- PdV4 (Fmmm, no. 69), (100) slab, 7.7 Å thick: HSEsol calculated energy band gap 0.0 eV